Relaxed structures from a DFT study of F at the Σ19 (116)[1-10] symmetric tilt grain boundary in bcc W

They can include metastable forms and reference structures, such as a clean host or a free molecule. Learned potentials proposed many of the starting structures, and made any amorphous part.

A periodic cell (FW100), relaxed in r2SCAN with the first 14 atoms held:
101
Lattice="4.4816 6.9066 0 -4.4816 6.9066 0 0 0 26.3751" pbc="T T T"
W -1.121 4.735 0.912
W -1.121 11.643 0.912
W -3.362 7.052 1.128
W 1.12 7.052 1.128
W -1.121 2.187 1.663
W -1.121 9.094 1.663
W -1.121 4.652 24.527
W -1.121 11.56 24.527
W 1.12 2.424 25.357
W 1.12 9.331 25.357
W 1.12 5.018 25.921
W -1.121 7.213 25.904
W 3.361 7.213 25.904
W 1.12 11.925 25.921
W 1.116 4.373 2.304
W 1.117 11.28 2.304
W -1.124 6.626 2.738
W 3.358 6.626 2.739
W 1.117 1.871 3.221
W 1.116 8.777 3.222
W -1.126 4.037 3.813
W -1.126 10.945 3.813
W -3.367 6.248 4.271
W 1.115 6.247 4.273
W -1.126 8.425 4.79
W 3.356 8.423 4.79
W 1.113 3.702 5.31
W 1.113 10.607 5.311
W -1.128 5.886 5.813
W 3.354 5.886 5.815
W -3.37 8.069 6.322
W 1.113 8.069 6.321
W -1.129 3.347 6.84
W -1.13 10.255 6.839
W -3.373 5.531 7.361
W 1.111 5.532 7.365
W -1.129 7.715 7.863
W 3.351 7.712 7.868
W 1.109 3.002 8.35
W 1.109 9.905 8.355
W -1.134 5.183 8.888
W 3.343 5.177 8.903
W -3.375 7.346 9.405
W 1.114 7.348 9.411
W -1.13 2.659 9.862
W -1.129 9.566 9.859
W 1.116 4.829 10.492
W 1.085 11.739 10.472
W -1.126 6.969 10.938
W 3.351 6.957 10.972
W 1.131 2.249 11.295
W 1.107 9.211 11.337
W -1.211 4.579 11.939
W -1.145 11.435 12.113
W -1.136 1.919 12.743
W -3.363 6.628 12.722
W 1.118 6.673 12.68
W -1.129 8.857 12.743
F -0.063 3.762 13.538
W 1.154 2.039 14.137
W 1.125 9.022 14.131
W 3.374 6.729 14.285
W -1.106 6.751 14.304
W 1.151 11.581 14.861
W 1.197 4.74 14.96
W -1.107 9.4 15.533
W -1.149 2.418 15.599
W -3.346 7.134 15.965
W 1.122 7.152 15.972
W -1.116 5.005 16.456
W -1.093 11.917 16.453
W 1.125 2.845 17.036
W 1.128 9.752 17.046
W -1.113 7.544 17.502
W 3.371 7.542 17.508
W -3.348 5.371 18.026
W 1.132 5.378 18.026
W -1.114 10.104 18.542
W -1.11 3.201 18.555
W -3.353 7.922 19.049
W 1.127 7.924 19.051
W -1.112 5.744 19.554
W 3.369 5.742 19.556
W 1.127 3.561 20.071
W 1.127 10.469 20.074
W -1.115 8.29 20.595
W 3.367 8.289 20.595
W -3.356 6.115 21.097
W 1.125 6.114 21.097
W -1.115 3.92 21.585
W -1.116 10.827 21.582
W 1.124 1.752 22.141
W 1.123 8.659 22.142
W -1.118 6.5 22.632
W 3.364 6.5 22.634
W 1.122 4.277 23.079
W 1.122 11.184 23.081
W -1.119 2.115 23.732
W -1.119 9.022 23.732
W -3.36 6.906 24.174
W 1.121 6.906 24.174

A periodic cell (FW100), relaxed in r2SCAN with the first 14 atoms held:
101
Lattice="4.4816 6.9066 0 -4.4816 6.9066 0 0 0 26.3751" pbc="T T T"
W -1.121 4.735 0.912
W -1.121 11.643 0.912
W -3.362 7.052 1.128
W 1.12 7.052 1.128
W -1.121 2.187 1.663
W -1.121 9.094 1.663
W -1.121 4.652 24.527
W -1.121 11.56 24.527
W 1.12 2.424 25.357
W 1.12 9.331 25.357
W 1.12 5.018 25.921
W -1.121 7.213 25.904
W 3.361 7.213 25.904
W 1.12 11.925 25.921
W 1.118 4.358 2.3
W 1.118 11.266 2.302
W -1.121 6.609 2.745
W 3.359 6.609 2.744
W 1.119 1.852 3.223
W 1.117 8.759 3.222
W -1.125 4.012 3.817
W -1.124 10.92 3.816
W -3.363 6.222 4.273
W 1.117 6.219 4.275
W -1.126 8.393 4.796
W 3.356 8.393 4.794
W 1.115 3.667 5.313
W 1.114 10.573 5.313
W -1.127 5.845 5.826
W 3.357 5.844 5.825
W -3.367 8.029 6.324
W 1.113 8.028 6.323
W -1.128 3.3 6.85
W -1.13 10.206 6.852
W -3.37 5.483 7.351
W 1.113 5.482 7.363
W -1.128 7.658 7.877
W 3.354 7.659 7.863
W 1.109 2.951 8.36
W 1.11 9.843 8.351
W -1.117 5.112 8.923
W -1.128 12.026 8.925
W -3.364 7.285 9.406
W 1.116 7.266 9.41
W -1.139 2.581 9.864
W -1.143 9.511 9.885
W 1.097 4.769 10.469
W 1.139 11.673 10.458
W 3.369 6.883 10.948
W -1.124 6.868 10.971
W 1.082 2.213 11.298
W 1.106 9.12 11.306
W -1.254 4.441 12.177
W -1.119 1.86 12.715
F 1.962 4.63 12.734
W -3.386 6.611 12.704
W 1.08 6.668 12.686
W -1.168 8.768 12.695
W -0.318 11.312 12.683
W 1.108 2.159 14.113
W 1.118 9.117 14.073
W -1.099 6.785 14.344
W 3.385 6.856 14.427
W 1.133 4.732 14.917
W 1.173 11.651 14.913
W -1.125 2.559 15.508
W -1.118 9.458 15.492
W -3.337 7.231 15.968
W 1.126 7.219 15.951
W -1.11 11.979 16.437
W -1.094 5.069 16.452
W 1.127 2.905 17.021
W 1.128 9.805 17.019
W -1.108 7.604 17.493
W 3.369 7.609 17.51
W -3.353 5.428 18.022
W 1.131 5.43 18.011
W -1.113 3.246 18.53
W -1.115 10.153 18.524
W -3.353 7.97 19.041
W 1.127 7.972 19.04
W -1.113 5.788 19.546
W 3.369 5.788 19.544
W 1.127 3.601 20.062
W 1.125 10.508 20.06
W -1.115 8.326 20.59
W 3.366 8.327 20.594
W -3.355 6.148 21.09
W 1.127 6.146 21.087
W -1.117 3.95 21.575
W -1.115 10.855 21.574
W 1.124 1.777 22.137
W 1.124 8.682 22.136
W -1.117 6.519 22.631
W 3.364 6.518 22.628
W 1.123 4.296 23.075
W 1.122 11.202 23.073
W -1.119 2.126 23.728
W -1.119 9.032 23.728
W -3.36 6.914 24.172
W 1.122 6.914 24.171

A periodic cell (FW99), relaxed in r2SCAN with the first 14 atoms held:
100
Lattice="4.4816 6.9066 0 -4.4816 6.9066 0 0 0 26.3751" pbc="T T T"
W -1.121 4.735 0.912
W -1.121 11.643 0.912
W -3.362 7.052 1.128
W 1.12 7.052 1.128
W -1.121 2.187 1.663
W -1.121 9.094 1.663
W -1.121 4.652 24.527
W -1.121 11.56 24.527
W 1.12 2.424 25.357
W 1.12 9.331 25.357
W 1.12 5.018 25.921
W -1.121 7.213 25.904
W 3.361 7.213 25.904
W 1.12 11.925 25.921
W 1.115 4.373 2.319
W 1.115 11.28 2.318
W -1.127 6.624 2.756
W 3.355 6.624 2.756
W 1.113 1.869 3.242
W 1.113 8.775 3.243
W -1.13 4.035 3.836
W -1.129 10.942 3.836
W -3.372 6.245 4.298
W 1.11 6.245 4.299
W -1.132 8.422 4.82
W 3.349 8.421 4.82
W 1.105 3.698 5.344
W 1.106 10.604 5.345
W -1.135 5.881 5.852
W 3.346 5.881 5.852
W -3.377 8.066 6.362
W 1.104 8.066 6.362
W -1.14 3.343 6.885
W -1.139 10.249 6.887
W -3.382 5.524 7.41
W 1.1 5.527 7.412
W -1.141 7.713 7.916
W 3.339 7.708 7.915
W 1.095 2.995 8.413
W 1.097 9.899 8.409
W -1.144 5.177 8.954
W 3.334 5.167 8.951
W -3.384 7.348 9.467
W 1.092 7.341 9.463
W -1.151 2.654 9.924
W -1.154 9.561 9.942
W 1.096 4.819 10.558
W 1.09 11.727 10.55
W 3.331 6.943 11.008
W -1.144 6.962 11.022
W 1.102 2.249 11.392
W 1.075 9.2 11.399
W -1.196 4.553 12.072
W -1.151 11.4 12.169
W 1.098 6.643 12.688
W -3.389 6.66 12.702
W -1.127 1.878 12.796
W -1.265 8.834 12.894
F 0.099 3.311 13.72
W 1.111 8.985 14.119
W -1.112 6.68 14.275
W 3.388 6.709 14.279
W 1.152 11.591 14.809
W 1.225 4.704 14.881
W -1.117 2.454 15.528
W -1.093 9.41 15.481
W -3.344 7.211 15.817
W 1.136 7.13 15.94
W -1.101 5.012 16.406
W -1.087 11.927 16.404
W 1.152 2.84 16.953
W 1.149 9.765 16.993
W -1.111 7.553 17.445
W 3.392 7.559 17.445
W -3.338 5.403 17.948
W 1.145 5.385 17.99
W -1.103 3.211 18.505
W -1.097 10.116 18.502
W -3.341 7.937 19
W 1.136 7.932 19.007
W -1.107 5.757 19.508
W 3.383 5.755 19.511
W 1.136 3.57 20.025
W 1.137 10.478 20.035
W -1.107 8.299 20.558
W 3.376 8.299 20.557
W -3.348 6.122 21.057
W 1.133 6.121 21.065
W -1.109 3.928 21.556
W -1.108 10.835 21.555
W 1.13 1.759 22.112
W 1.13 8.666 22.114
W -1.113 6.504 22.61
W 3.37 6.505 22.611
W 1.127 4.284 23.059
W 1.126 11.193 23.061
W -1.116 2.12 23.712
W -1.114 9.026 23.712
W -3.357 6.908 24.156
W 1.125 6.907 24.16

A periodic cell (FW100), relaxed in r2SCAN with the first 14 atoms held:
101
Lattice="4.4816 6.9066 0 -4.4816 6.9066 0 0 0 26.3751" pbc="T T T"
W -1.121 4.735 0.912
W -1.121 11.643 0.912
W -3.362 7.052 1.128
W 1.12 7.052 1.128
W -1.121 2.187 1.663
W -1.121 9.094 1.663
W -1.121 4.652 24.527
W -1.121 11.56 24.527
W 1.12 2.424 25.357
W 1.12 9.331 25.357
W 1.12 5.018 25.921
W -1.121 7.213 25.904
W 3.361 7.213 25.904
W 1.12 11.925 25.921
W 1.124 4.366 2.298
W 1.124 11.273 2.298
W -1.115 6.62 2.737
W 3.367 6.62 2.736
W 1.128 1.863 3.217
W 1.128 8.77 3.217
W -1.111 4.027 3.809
W -1.11 10.934 3.808
W -3.35 6.237 4.266
W 1.131 6.237 4.266
W -1.109 8.412 4.784
W 3.374 8.413 4.785
W 1.134 3.688 5.304
W 1.135 10.595 5.302
W -1.105 5.871 5.81
W 3.378 5.871 5.805
W -3.345 8.054 6.313
W 1.138 8.053 6.311
W -1.099 3.332 6.833
W -1.103 10.234 6.831
W -3.338 5.513 7.354
W 1.142 5.515 7.351
W -1.101 7.689 7.855
W 3.383 7.694 7.854
W 1.14 2.978 8.347
W 1.15 9.883 8.338
W -1.089 5.159 8.898
W -1.095 12.067 8.871
W -3.335 7.326 9.399
W 1.142 7.325 9.391
W -1.094 9.535 9.841
W -1.094 2.633 9.857
W 1.133 4.806 10.45
W 1.185 11.709 10.455
W 3.391 6.937 10.913
W -1.106 6.933 10.962
W 1.136 2.289 11.341
W 1.148 9.164 11.311
W -0.957 11.294 11.878
W -1.106 4.499 12.12
W 1.052 6.703 12.625
W -1.119 1.901 12.732
W -3.374 6.612 12.712
W -1.138 8.826 12.742
F 2.304 5.112 13.454
W 1.09 2.11 14.143
W 1.095 9.061 14.111
W -1.119 6.736 14.293
W 3.379 6.816 14.402
W 1.097 11.613 14.873
W 1.026 4.61 15.056
W -1.165 2.515 15.535
W -1.15 9.419 15.527
W -3.385 7.172 15.973
W 1.095 7.182 15.975
W -1.171 5.031 16.471
W -1.135 11.932 16.501
W 1.092 9.772 17.041
W 1.087 2.857 17.066
W -1.146 7.565 17.508
W 3.334 7.57 17.519
W -3.389 5.392 18.032
W 1.092 5.398 18.047
W -1.151 3.213 18.553
W -1.143 10.117 18.552
W -3.382 7.933 19.059
W 1.097 7.941 19.053
W -1.142 5.758 19.56
W 3.338 5.761 19.565
W 1.1 3.573 20.081
W 1.099 10.484 20.078
W -1.137 8.302 20.604
W 3.342 8.303 20.604
W -3.377 6.126 21.1
W 1.103 6.126 21.104
W -1.136 3.931 21.587
W -1.135 10.836 21.587
W 1.107 1.76 22.147
W 1.107 8.666 22.145
W -1.132 6.507 22.638
W 3.35 6.507 22.638
W 1.111 4.283 23.083
W 1.112 11.189 23.083
W -1.129 2.118 23.736
W -1.129 9.025 23.736
W -3.368 6.908 24.176
W 1.113 6.91 24.178

A periodic cell (FW100), relaxed in r2SCAN with the first 14 atoms held:
101
Lattice="4.4816 6.9066 0 -4.4816 6.9066 0 0 0 26.3751" pbc="T T T"
W -1.121 4.735 0.912
W -1.121 11.643 0.912
W -3.362 7.052 1.128
W 1.12 7.052 1.128
W -1.121 2.187 1.663
W -1.121 9.094 1.663
W -1.121 4.652 24.527
W -1.121 11.56 24.527
W 1.12 2.424 25.357
W 1.12 9.331 25.357
W 1.12 5.018 25.921
W -1.121 7.213 25.904
W 3.361 7.213 25.904
W 1.12 11.925 25.921
W 1.12 4.359 2.3
W 1.12 11.267 2.302
W -1.12 6.61 2.744
W 3.361 6.611 2.745
W 1.121 1.853 3.223
W 1.122 8.76 3.223
W -1.119 4.014 3.817
W -1.119 10.92 3.817
W -3.362 6.222 4.273
W 1.122 6.22 4.275
W -1.118 8.394 4.794
W 3.365 8.395 4.797
W 1.123 3.669 5.313
W 1.124 10.574 5.313
W -1.119 5.846 5.825
W 3.365 5.847 5.827
W -3.357 8.032 6.324
W 1.125 8.03 6.323
W -1.114 3.302 6.852
W -1.115 10.209 6.85
W -3.354 5.485 7.352
W 1.126 5.484 7.364
W -1.115 7.662 7.863
W 3.366 7.66 7.877
W 1.13 2.953 8.361
W 1.129 9.846 8.351
W -1.116 5.122 8.925
W -1.126 12.022 8.923
W -3.362 7.288 9.406
W 1.121 7.269 9.411
W -1.101 2.608 9.885
W -1.104 9.49 9.865
W 1.139 4.772 10.469
W 1.098 11.676 10.459
W -1.131 6.886 10.949
W 3.361 6.872 10.972
W 1.158 2.216 11.299
W 1.134 9.123 11.307
W -0.989 11.349 12.177
W -1.073 1.865 12.695
W -1.923 4.406 12.682
F 0.283 4.633 12.74
W -3.338 6.613 12.701
W 1.161 6.672 12.684
W -1.123 8.768 12.716
W 1.133 2.159 14.114
W 1.123 9.117 14.073
W 3.34 6.785 14.345
W -1.145 6.856 14.426
W 1.111 4.732 14.918
W 1.07 11.651 14.911
W -1.124 2.551 15.492
W -1.117 9.465 15.51
W -3.386 7.23 15.968
W 1.114 7.218 15.951
W -1.131 5.072 16.438
W -1.146 11.975 16.452
W 1.113 2.904 17.021
W 1.113 9.804 17.019
W -1.128 7.609 17.51
W 3.349 7.604 17.494
W -3.369 5.428 18.022
W 1.11 5.43 18.011
W -1.127 3.246 18.524
W -1.129 10.152 18.531
W -3.37 7.97 19.041
W 1.114 7.971 19.04
W -1.129 5.787 19.545
W 3.353 5.788 19.547
W 1.113 3.601 20.062
W 1.114 10.507 20.061
W -1.126 8.327 20.594
W 3.356 8.326 20.59
W -3.368 6.147 21.09
W 1.113 6.146 21.086
W -1.125 3.949 21.574
W -1.125 10.857 21.575
W 1.115 1.776 22.137
W 1.115 8.682 22.136
W -1.125 6.518 22.628
W 3.356 6.518 22.631
W 1.117 4.295 23.075
W 1.118 11.202 23.073
W -1.124 2.126 23.728
W -1.123 9.033 23.728
W -3.364 6.914 24.172
W 1.117 6.914 24.171

A periodic cell (FW100), relaxed in r2SCAN with the first 14 atoms held:
101
Lattice="4.4816 6.9066 0 -4.4816 6.9066 0 0 0 26.3751" pbc="T T T"
W -1.121 4.735 0.912
W -1.121 11.643 0.912
W -3.362 7.052 1.128
W 1.12 7.052 1.128
W -1.121 2.187 1.663
W -1.121 9.094 1.663
W -1.121 4.652 24.527
W -1.121 11.56 24.527
W 1.12 2.424 25.357
W 1.12 9.331 25.357
W 1.12 5.018 25.921
W -1.121 7.213 25.904
W 3.361 7.213 25.904
W 1.12 11.925 25.921
W 1.119 4.358 2.299
W 1.12 11.267 2.303
W -1.121 6.61 2.746
W 3.36 6.61 2.745
W 1.119 1.854 3.222
W 1.12 8.76 3.222
W -1.123 4.015 3.818
W -1.121 10.921 3.817
W -3.363 6.224 4.271
W 1.119 6.221 4.274
W -1.122 8.394 4.796
W 3.361 8.394 4.797
W 1.118 3.669 5.312
W 1.119 10.575 5.313
W -1.123 5.846 5.829
W 3.361 5.847 5.83
W -3.363 8.031 6.325
W 1.119 8.033 6.324
W -1.12 3.3 6.856
W -1.121 10.206 6.851
W -3.36 5.485 7.345
W 1.119 5.484 7.354
W -1.12 7.661 7.869
W 3.357 7.659 7.875
W 1.12 2.954 8.355
W 1.119 9.851 8.353
W -1.118 5.118 8.932
W -1.132 12.02 8.925
W -3.37 7.284 9.409
W 1.117 7.264 9.415
W -1.12 2.595 9.888
W -1.115 9.501 9.872
W 1.121 4.777 10.442
W 1.11 11.681 10.462
W 3.348 6.846 10.982
W -1.127 6.88 10.963
W 1.13 2.206 11.272
W 1.114 9.14 11.305
W -1.085 1.857 12.69
W -1.825 4.43 12.691
F 0.535 4.582 12.683
W -3.36 6.635 12.669
W 1.162 6.688 12.675
W -1.153 8.789 12.691
W -0.507 11.334 12.695
W 1.13 2.172 14.107
W 1.114 9.113 14.068
W 3.351 6.818 14.386
W -1.128 6.853 14.405
W 1.127 4.74 14.924
W 1.113 11.648 14.901
W -1.12 2.556 15.491
W -1.114 9.463 15.509
W 1.119 7.222 15.949
W -3.368 7.24 15.959
W -1.115 5.077 16.439
W -1.131 11.979 16.446
W 1.121 2.905 17.017
W 1.121 9.803 17.019
W -1.118 7.61 17.508
W 3.358 7.609 17.502
W -3.358 5.43 18.02
W 1.119 5.43 18.011
W -1.12 3.247 18.523
W -1.121 10.154 18.529
W -3.362 7.97 19.037
W 1.12 7.971 19.038
W -1.123 5.789 19.546
W 3.361 5.789 19.545
W 1.119 3.601 20.059
W 1.12 10.508 20.059
W -1.121 8.328 20.594
W 3.362 8.328 20.593
W -3.362 6.148 21.088
W 1.12 6.147 21.086
W -1.121 3.951 21.574
W -1.12 10.857 21.575
W 1.119 1.777 22.136
W 1.12 8.683 22.135
W -1.121 6.518 22.629
W 3.359 6.519 22.629
W 1.12 4.295 23.074
W 1.12 11.203 23.072
W -1.122 2.126 23.729
W -1.12 9.033 23.728
W -3.362 6.914 24.171
W 1.12 6.914 24.171

A periodic cell (W100), relaxed in r2SCAN with the first 14 atoms held:
100
Lattice="4.4816 6.9066 0 -4.4816 6.9066 0 0 0 26.3751" pbc="T T T"
W -1.121 4.735 0.912
W -1.121 11.643 0.912
W -3.362 7.052 1.128
W 1.12 7.052 1.128
W -1.121 2.187 1.663
W -1.121 9.094 1.663
W -1.121 4.652 24.527
W -1.121 11.56 24.527
W 1.12 2.424 25.357
W 1.12 9.331 25.357
W 1.12 5.018 25.921
W -1.121 7.213 25.904
W 3.361 7.213 25.904
W 1.12 11.925 25.921
W 1.119 4.359 2.304
W 1.119 11.268 2.307
W -1.12 6.61 2.75
W 3.36 6.61 2.749
W 1.12 1.854 3.228
W 1.12 8.761 3.227
W -1.122 4.015 3.823
W -1.121 10.922 3.823
W -3.362 6.224 4.28
W 1.12 6.221 4.281
W -1.122 8.395 4.806
W 3.361 8.395 4.806
W 1.119 3.67 5.32
W 1.119 10.575 5.322
W -1.124 5.846 5.838
W 3.362 5.847 5.839
W -3.362 8.034 6.337
W 1.119 8.033 6.334
W -1.122 3.302 6.863
W -1.122 10.209 6.864
W -3.363 5.489 7.364
W 1.119 5.484 7.373
W -1.122 7.661 7.888
W 3.361 7.662 7.889
W 1.12 2.956 8.371
W 1.119 9.851 8.365
W -1.121 5.116 8.941
W -1.125 12.024 8.943
W -3.363 7.291 9.43
W 1.12 7.266 9.421
W -1.12 2.602 9.887
W -1.122 9.506 9.886
W 1.119 4.785 10.513
W 1.11 11.678 10.491
W -1.118 6.848 10.98
W 3.355 6.855 10.984
W 1.125 2.268 11.309
W 1.121 9.133 11.306
W -1.098 1.859 12.689
W -1.695 4.42 12.688
W -3.355 6.628 12.672
W 1.122 6.572 12.68
W -1.134 8.752 12.689
W -0.62 11.32 12.692
W 1.125 2.23 14.07
W 1.121 9.11 14.063
W -1.116 6.823 14.387
W 3.358 6.83 14.383
W 1.123 4.75 14.848
W 1.113 11.647 14.871
W -1.121 2.565 15.49
W -1.12 9.469 15.492
W -3.362 7.25 15.937
W 1.121 7.225 15.942
W -1.118 5.077 16.428
W -1.124 11.984 16.426
W 1.12 2.91 16.999
W 1.12 9.805 17.005
W -1.121 7.612 17.487
W 3.361 7.613 17.487
W -3.362 5.436 17.999
W 1.12 5.431 17.988
W -1.121 3.251 18.514
W -1.121 10.158 18.513
W -3.362 7.975 19.024
W 1.12 7.973 19.027
W -1.123 5.791 19.535
W 3.363 5.791 19.534
W 1.12 3.604 20.049
W 1.12 10.509 20.048
W -1.122 8.33 20.582
W 3.362 8.33 20.582
W -3.362 6.15 21.077
W 1.12 6.148 21.076
W -1.121 3.953 21.567
W -1.12 10.859 21.567
W 1.119 1.779 22.128
W 1.119 8.685 22.128
W -1.121 6.519 22.624
W 3.359 6.52 22.623
W 1.12 4.298 23.068
W 1.12 11.204 23.067
W -1.122 2.127 23.724
W -1.121 9.034 23.723
W -3.362 6.914 24.166
W 1.119 6.914 24.166

A slab (FW100), relaxed in r2SCAN with the first 14 atoms held:
101
Lattice="4.4816 6.9066 0 -4.4816 6.9066 0 0 0 38.1" pbc="T T F"
W -1.12 4.645 16.934
W -1.12 11.553 16.934
W 1.121 2.416 17.765
W 1.121 9.322 17.765
W 1.121 5.009 18.332
W -1.12 7.203 18.313
W 3.362 7.202 18.313
W 1.121 11.916 18.332
W -1.12 4.734 19.692
W -1.12 11.641 19.692
W -3.361 7.05 19.906
W 1.121 7.05 19.906
W -1.12 2.185 20.44
W -1.12 9.092 20.44
W 1.12 2 6.497
W 1.12 8.907 6.497
W -1.121 7.116 6.909
W 3.361 7.116 6.909
W 1.12 4.577 7.412
W 1.12 11.484 7.412
W -1.121 2.52 7.839
W -1.121 9.426 7.839
W -3.361 7.199 8.334
W 1.12 7.199 8.334
W -1.121 5.054 8.822
W -1.121 11.96 8.822
W 1.12 2.88 9.388
W 1.12 9.787 9.388
W -1.121 7.6 9.909
W 3.361 7.601 9.909
W -3.361 5.413 10.434
W 1.12 5.413 10.434
W -1.12 3.236 10.912
W -1.12 10.143 10.912
W -3.361 7.95 11.43
W 1.12 7.95 11.43
W -1.12 5.772 11.944
W 3.361 5.772 11.944
W 1.121 3.584 12.45
W 1.121 10.491 12.45
W -1.12 8.315 12.995
W 3.361 8.315 12.995
W -3.361 6.133 13.49
W 1.12 6.133 13.49
W -1.12 3.935 13.97
W -1.12 10.842 13.97
W 1.121 1.765 14.534
W 1.121 8.672 14.534
W -1.12 6.505 15.028
W 3.362 6.505 15.028
W 1.121 4.282 15.475
W 1.121 11.189 15.475
W -1.12 2.116 16.132
W -1.12 9.023 16.132
W -3.361 6.905 16.576
W 1.121 6.905 16.576
W 1.121 4.364 21.092
W 1.121 11.271 21.092
W -1.119 6.617 21.527
W 3.362 6.618 21.527
W 1.122 1.86 22.009
W 1.121 8.767 22.009
W -1.119 4.02 22.604
W -1.119 10.927 22.603
W -3.36 6.231 23.066
W 1.122 6.231 23.066
W -1.119 8.41 23.586
W 3.363 8.41 23.586
W 1.121 3.681 24.115
W 1.122 10.588 24.115
W -1.119 5.868 24.608
W 3.363 5.869 24.61
W -3.359 8.052 25.108
W 1.122 8.052 25.108
W -1.119 3.32 25.649
W -1.119 10.226 25.645
W -3.36 5.504 26.158
W 1.123 5.504 26.158
W -1.119 7.68 26.675
W 3.363 7.682 26.675
W 1.123 2.969 27.188
W 1.122 9.875 27.188
W -1.119 5.15 27.67
W -1.119 12.062 27.67
W -3.362 7.34 28.184
W 1.125 7.34 28.184
W -1.119 2.611 28.714
W -1.119 9.523 28.698
W 1.122 4.786 29.278
W 1.123 11.693 29.278
W 3.363 6.947 29.789
W -1.118 6.96 29.781
W 1.109 2.224 30.296
W 1.136 9.131 30.296
W -1.118 4.292 30.686
W -1.118 11.195 30.68
W -3.37 6.731 31.118
W 1.133 6.731 31.118
W -1.118 8.74 31.604
W -1.118 1.882 31.753
F -1.118 1.738 33.625

A slab (FW100), relaxed in r2SCAN with the first 14 atoms held:
101
Lattice="4.4816 6.9066 0 -4.4816 6.9066 0 0 0 38.1" pbc="T T F"
W -1.12 4.645 16.934
W -1.12 11.553 16.934
W 1.121 2.416 17.765
W 1.121 9.322 17.765
W 1.121 5.009 18.332
W -1.12 7.203 18.313
W 3.362 7.202 18.313
W 1.121 11.916 18.332
W -1.12 4.734 19.692
W -1.12 11.641 19.692
W -3.361 7.05 19.906
W 1.121 7.05 19.906
W -1.12 2.185 20.44
W -1.12 9.092 20.44
F 1.12 3.849 5.403
W 1.12 2.028 6.428
W 1.12 8.878 6.502
W -1.238 7.133 6.874
W 3.479 7.133 6.874
W 1.12 4.604 7.385
W 1.12 11.461 7.419
W -1.128 2.498 7.861
W -1.113 9.405 7.861
W 1.121 7.172 8.315
W -3.361 7.173 8.366
W -1.106 5.043 8.81
W -1.135 11.95 8.81
W 1.121 2.871 9.376
W 1.121 9.781 9.396
W -1.112 7.59 9.901
W 3.354 7.59 9.901
W -3.361 5.412 10.432
W 1.121 5.41 10.428
W -1.12 3.234 10.914
W -1.12 10.141 10.914
W 1.121 7.943 11.427
W -3.361 7.952 11.44
W -1.122 5.767 11.941
W 3.363 5.767 11.941
W 1.121 3.585 12.444
W 1.121 10.484 12.453
W -1.122 8.31 12.992
W 3.363 8.31 12.992
W -3.361 6.129 13.486
W 1.121 6.131 13.489
W -1.119 3.933 13.971
W -1.121 10.84 13.971
W 1.121 1.763 14.537
W 1.121 8.669 14.534
W -1.12 6.503 15.027
W 3.362 6.503 15.027
W 1.121 4.28 15.474
W 1.121 11.187 15.478
W -1.12 2.115 16.129
W -1.12 9.022 16.129
W -3.361 6.905 16.574
W 1.121 6.904 16.576
W 1.121 4.363 21.09
W 1.121 11.269 21.091
W -1.12 6.617 21.528
W 3.362 6.617 21.527
W 1.121 1.858 22.01
W 1.121 8.765 22.009
W -1.119 4.019 22.605
W -1.119 10.926 22.605
W -3.36 6.231 23.067
W 1.121 6.231 23.067
W -1.119 8.409 23.585
W 3.362 8.409 23.585
W 1.122 3.681 24.114
W 1.122 10.587 24.115
W -1.119 5.867 24.609
W 3.362 5.867 24.609
W -3.36 8.051 25.111
W 1.122 8.051 25.111
W -1.119 3.32 25.652
W -1.119 10.227 25.652
W -3.36 5.506 26.158
W 1.122 5.506 26.158
W -1.119 7.683 26.674
W 3.363 7.683 26.674
W 1.122 2.971 27.185
W 1.122 9.877 27.185
W -1.119 5.147 27.668
W -1.119 12.054 27.668
W -3.36 7.335 28.194
W 1.122 7.335 28.194
W -1.119 2.614 28.716
W -1.119 9.521 28.716
W 1.122 4.79 29.28
W 1.122 11.696 29.28
W -1.119 6.935 29.768
W 3.363 6.935 29.768
W 1.122 2.258 30.262
W 1.122 9.165 30.262
W -1.119 4.315 30.689
W -1.119 11.222 30.689
W -3.36 6.857 31.195
W 1.122 6.856 31.195
W -1.119 1.735 31.605
W -1.119 8.642 31.605
